Calculated properties

We ran r²SCAN+rVV10 on triclinic C$_9$H$_{12}$N$_6$O$_5$ (P$\bar{1}$, triclinic) and found that its mean Bader charge (C) is 1.01 e, its mean Bader charge (H) is 0.28 e, its mean Bader charge (O) is -1.11 e and its mean Bader charge (N) is -1.15 e.

When rhombohedral Cu$_2$ZnO$_4$ (R3m, rhombohedral) is calculated with r²SCAN, the mean Bader charge (Cu) is 1.39 e, the mean Bader charge (Zn) is 1.40 e and the mean Bader charge (O) is -1.05 e.